Within r2SCAN meta-GGA, orthorhombic ZnPb₂SSe₂ (space group Cmc2₁, orthorhombic) is found to have a directional harmonic mean hole mass ⟨1/mh*⟩⁻¹ of 0.449 m_e.